{"formula": "Cs2NaInI4", "sg": "P2/m, #10", "xc": "PBEsol", "calculated direct gap E_g,dir [eV]": 2.723}
{"formula": "Mg2SeTe", "sg": "P3m1, #156", "xc": "B1WC", "calculated direct gap E_g,dir [eV]": 2.620}